Simulation summary

formula & case & method & remark & molecular adsorption energy (negative if bound) [eV] \\
\hline
O-precovered Ru(0001) (θ = 0.25 ML, hcp hollows, 2×2 structure) & tricarbonyl(2,3-dimethylbutadiene)ruthenium adsorbed, 1.01 nm² supercell & rev-vdW-DF2//r2SCAN+rVV10 & not checked against measurements & -3.09 \\